bare Al(111) surface, surface Al atom (bonded to 6 Al, and to Cl of the adsorbate; 0.4 Å above the adsorbate-free surface's top heavy atom) beside intact adsorbed MoO2Cl2, θ = 0.91 nm⁻² by r2SCAN+rVV10 (remark: partly dissociated, with a bond stretched by over 18%; at best metastable, as a reacted form is lower) -> shortest bond length Al-Al 2.81 Å, longest bond length Al-Al 2.91 Å, bond length Al-Cl (to the adsorbate) 2.39 Å